{"formula": "As1 Mg1 O8 P1 Sr2", "sg": "R3m", "xc": "PBEsol", "median optical excitation energy [eV]": 10.38}